Simulation summary

Formula & Symmetry & Theory & Plasma frequency [eV] & Rms Fermi velocity [×10⁵ m/s] & Resistivity times mean free path [×10⁻¹⁶ Ω m²] & Lowest plasma frequency [eV] & Highest plasma frequency [eV] & Resistivity times mean free path along best axis [×10⁻¹⁶ Ω m²] \\
\hline
LaNiZnAl & R3m & r2SCAN & 3.91 & 3.74 & 14.6 & 3.02 & 4.28 & 13.4 \\